DFT results

## diamond-cubic Ge (Fd-3m), As on Ge's site next to Sb on Ge's site, in its lowest form at each charge
r2SCAN results
remark: the pair may not be bound
(2+/0) defect level above the top of the valence band: 0.26 eV
pressure dependence of the (+2/0) level above EV, d(ET − EV)/dP: -8 meV/GPa
pressure coefficient of EC − ε(+2/0): 55 meV/GPa